Calculated properties

Crystal	Symmetry	Theory	Result
TlIn3Sc4O8	Pm	hybrid DFT (HSE06)	ρ 5.114 g/cm^3; mean nearest-neighbour (NN) spacing 2.103 Å; unit-cell edge length a 5.462 Å; b lattice parameter 6.061 Å; c-axis length 8.402 Å; lattice angle β of the conventional cell 90.55 deg
Ta2SiGe3	Amm2	DFT (r2SCAN)	ρ 10.72 g/cm^3; mean nearest-neighbour (NN) spacing 2.734 Å; unit-cell edge length a 4.743 Å; b lattice parameter 4.741 Å; c-axis length 8.376 Å; mean interatomic distance between germanium and its 10 nearest neighbouring atoms 2.763 Å
Ta3Mo3Si8	Amm2	DFT (r2SCAN)	ρ 8.693 g/cm^3; mean nearest-neighbour (NN) spacing 2.629 Å; unit-cell edge length a 4.589 Å; b lattice parameter 4.588 Å; c-axis length 19.15 Å; mean interatomic distance between molybdenum and its 10 nearest neighbouring atoms 2.710 Å
MnCr3Al4B4	Cm	DFT (PBEsol)	ρ 4.466 g/cm^3; mean nearest-neighbour (NN) spacing 2.064 Å; unit-cell edge length a 5.669 Å; b lattice parameter 5.678 Å; c-axis length 8.488 Å; lattice angle β of the conventional cell 99.77 deg